- sphalerite zinc telluride, Ge(Te) center, charge -2, no free-carrier scattering, 1e20 defects/cm³: r2SCAN + T-matrix and Boltzmann transport (remark: this method missed its lab check on dopants that give free carriers; the defect's scattering is probably a little low; the change in the bonds probably reaches beyond the atoms calculated) loss of lattice thermal conductivity (LTC) at 300 K 17 %, extra thermal resistivity at T = 300 K 11 m K/kW
- β-Si3N4 in P63/m, Cd on Si's site, charge -2, no free-carrier scattering, 1e20 defects/cm³, averaged over directions: r2SCAN + T-matrix and Boltzmann transport (remark: this method missed its lab check on dopants that give free carriers; the defect's scattering is probably a little low; this method makes the pure crystal's conductivity far too high; a defect's relative effect may be much too large) loss of lattice thermal conductivity (LTC) at 300 K 74 %
- ZB gallium arsenide, Ta(i) center, charge +2, 3 unpaired electrons, no free-carrier scattering, 1e20 defects/cm³: HSE06 (partly with r2SCAN force constants) + T-matrix and Boltzmann transport (remark: the same calculation in r2SCAN missed its lab check on dopants that give free carriers; the defect's scattering is probably a little low; leaves out scattering by the defect's spin or reorientation) loss of lattice thermal conductivity (LTC) at 300 K 51 %, extra thermal resistivity at T = 300 K 23 m K/kW
- 3C-SiC in F-43m, interstitial Co, charge +1, 2 unpaired electrons, no free-carrier scattering, 1e20 defects/cm³: r2SCAN + T-matrix and Boltzmann transport (remark: this method missed its lab check on dopants that give free carriers; the defect's scattering is probably a little low; leaves out scattering by the defect's spin or reorientation; may not be converged in the phonon mesh) loss of lattice thermal conductivity (LTC) at 300 K 59 %, extra thermal resistivity at T = 300 K 2.9 m K/kW